Simulation summary

Within DD-RSH-CAM, Ir2WO6 (Pna21) (against: water) is found to have a calculated band gap by DD-RSH-CAM of 1.18 eV.
Within r2SCAN+rVV10, GeMoO5 (P4/n) (nonmagnetic calculation) is found to have a density of 4.81 g/cm³ and a cohesive energy of 5.36 eV/atom.